Computed values

r2SCAN+rVV10 gives V_Al at a (21-30) 180° domain wall in wurtzite AlN (IDB* structure, kink-kink separation 2.5 cells, kink-mediated wall motion using the existing kinks, defect charge state q = -3, areal density 1/(123 Å²) on the wall) (remark: not checked against measurements; the wall is held partway through a step, so it depends on the defects' spacing; uncorrected for its images' field, which can attract the wall) a defect–domain-wall binding energy (positive = attractive) of 0.761 eV.
LDA on r2SCAN+rVV10 geometries gives a proton bound to O at the head-to-tail 90° domain wall on (101) in tetragonal PbTiO3 (defect charge +1, position (0, 0.5, 0.5) in the cell of the nonpolar reference structure, wall area per defect 89 Å²) (remark: not checked against measurements; the periodic cell distorts the wall's potential step; uncorrected for its images' field, which can attract the wall) a defect–domain-wall binding energy (positive = attractive) of 0.063 eV and an abs(E_domain 1 − E_domain 2) of the defect of 0.021 eV.